Task: estimate the r2SCAN with semicore states result for an O atom (bonded to 1 Ga and 3 Zn at 1.85 to 2.13 Å) in amorphous InGaZnO₄ (a-InGaZnO₄) (defect-free, quenched sample 6) (remark: such values missed their lab check; a learned potential made the glass).
Answer: ¹⁷O NMR quadrupolar coupling parameter C_Q -2.73 MHz